When TiBe₃ (space group R-3m) is calculated with PBE, the computed bandgap is 0.0 eV.
When cobalt tetrafluoride (space group P2₁/c) is calculated with r²SCAN, the magnetic moment is 0.6 μB per atom.
When yttrium nickel borocarbide (space group I4/mmm) is calculated with r²SCAN, the computed bandgap is 0.0 eV. In the lab, YNi2B2C (I4/mmm) shows a band gap of 0 eV (a metal, no gap).
When Fe₂NiIrPt (space group Cm) is calculated with r²SCAN, the maximum on-site magnetic moment is 3.22 Bohr magnetons, the net magnetization is 1.50 T, the magnitude of the spin polarisation of the Fermi-level density of states is 48 % and the energy of the lowest non-ferromagnetic order relative to the ferromagnetic state is 61.6 meV per magnetic atom.